First-principles data

According to DD-RSH-CAM, nitrogen in an interstitial position in ordered Hf0.5Zr0.5O2 [Cmmm] (remark: this charge state isn't settled) has a nearest-neighbour N–Zr distance, charge state -5 of 2.11 angstrom.